cubic Cd4TeSe3 (P-43m, no. 215), (110) surface / HSE06, as a correction to r2SCAN+rVV10 / HSE06 ionisation potential (IP): 6.07 eV / depth of the HSE06 conduction band edge below the vacuum level at the most stable surface: 4.61 eV
tetragonal Nb4O (I4/mmm, no. 139), (112) surface / r2SCAN / surface formation energy: 2.33 J m-2